| crystal | symmetry | case | method | remark | result |
|---|---|---|---|---|---|
| WReS<sub>3</sub>Se | Cm | isolated sheet, 3 layers | r2SCAN+D3(BJ) | doubtful | E<sub>vac</sub> − E<sub>F</sub> 4.10 eV |
| BaBF<sub>5</sub> | Pmn2<sub>1</sub> | (100) face, 12.4 Å film | r2SCAN meta-GGA | - | electron affinity χ 0.97 eV |
| Ta2Pt4Ni3 | C2/m | (001) surface, 22.6 Å film | PET-OMat-S (machine-learned potential) | - | surface energy σ 2.20 J/m² |
| IrCo<sub>4</sub>Pt | P-3m1 | (10-10) face, 6.8 Å film | HSE06 hybrid DFT | - | magnetic moment per atom 1.55 μB per atom |
| MgLa<sub>2</sub>Zn<sub>4</sub>Si<sub>3</sub> | C222 | antimony on the silicon site (SbSi) (4-fold site), 1 in 9 | r2SCAN meta-GGA | doubtful | near-Fermi-level density of states (DOS, window half-width ≈ 0.4 eV) 0.350 states/eV per atom |
| In<sub>2</sub>Te | Cmcm | (100) face, 8.7 Å film | r2SCAN meta-GGA | - | surface energy σ 0.32 J/m² |
| Nb2Mo6CN7 | P3m1 | Bi substituting for Mo (site 2 of 6), 16.7% Bi | MS0 | - | near-Fermi-level density of states (DOS, window half-width ≈ 0.4 eV) 0.322 states/eV per atom |
| Mg2Cd3S4Se | Imm2 | (100) surface, 8.2 Å film | r2SCAN meta-GGA | - | calculated E<sub>gap</sub> 2.57 eV |